{"formula": "Pd9AuSn2", "sg": "P4/mmm", "case": "neutral Pd vacancy (site 1 of 4), 24-atom cell", "xc": "hybrid DFT (HSE06)", "density of states within about 0.4 eV of the Fermi level [states/eV per atom]": 0.414}
{"formula": "MoW2Ta", "sg": "#123", "case": "point defect Sc_Ta, 1 in 8", "xc": "vdW-DF2", "density of states within about 0.4 eV of the Fermi level [states/eV per atom]": 0.484}
{"formula": "ZrTa5Ir2", "sg": "P-4m2", "xc": "DFT (r2SCAN)", "density of states within about 0.4 eV of the Fermi level [states/eV per atom]": 0.502, "energy of mixing from Zr3Ir and Ta3Ir in the Pm-3n structure [meV/atom]": 20.64}
{"formula": "Ge2SiC", "sg": "#160", "case": "point defect Ga_Si (next to 3 C and 1 Si), 12.5% Ga", "xc": "rev-vdW-DF2", "density of states within about 0.4 eV of the Fermi level [states/eV per atom]": 0.119}